Calculated properties

Calculations on the reaction MoO2Cl2 → MoO2Cl* + Cl* at a full inhibitor layer of butylphosphonic acid (bound by BuPO3H2 → PC4H10O3* + H*; 2.8 per nm²) on wurtzite CoO(0001) with 5.7 bridging OH per nm² (a model of native cobalt oxide) (cell footprint 1.40 nm²) with r2SCAN+rVV10 yield a QTAIM charge of the reacting Co atom at the transition state of 1.29 e, a QTAIM charge of the reacting O atom at the transition state of -1.30 e, a QTAIM charge of the reacting Mo atom at the transition state of 2.62 e and a QTAIM charge of the reacting Cl atom at the transition state of -0.64 e.